Calculated properties

When I-42d ZnSiAs2(101) on I-42d AgAlS2(101) is calculated with r2SCAN+rVV10 (remark: this method missed its lab check), the valence offset (film less substrate) is 0.69 eV and the conduction offset (film less substrate) is -0.50 eV.